Computed values

CH3OH* → CH3O* + H* on Mo(321) already carrying 2.7 × 10¹⁴ CH2CHCH2/cm², lateral cell area: 1.11 nm²
functional: r2SCAN+rVV10//rev-vdW-DF2
remark: the same calculation in rev-vdW-DF2 missed its lab check on clean surfaces' barriers
Ea from the adsorbed reactant: 0.25 eV
transition-state energy relative to that on the clean surface, both referenced to the gas phase: 0.20 eV

gas-phase ion-pair formation e⁻ + Co(EtCp)H → Co(EtCp)⁺ + H⁻ + e⁻
functional: CCSD(T)//ωB97X-D3(BJ)
remark: not checked against measurements
thermochemical onset at 0 K: 8.86 eV